Calculations on a Si dangling bond (backed by three Si, a centre of the Pb family) (charge -1; 1.1 Å into the Si from the interface; nearest its centre are Si at 0.0 Å, Si at 2.3 Å and Si at 2.3 Å) in a stack of SiO₂ on (001) silicon (model 4) with PBEsol on HSE06 geometries (remark: atoms' shifts narrowly missed their lab check; one small model of the interface) yield a defect-induced initial-state Si 2p core-level shift for one atom 4.0 Å from the defect center of -0.41 eV and a defect-induced initial-state Si 2p core-level shift for one atom 4.1 Å from the defect center of -0.43 eV.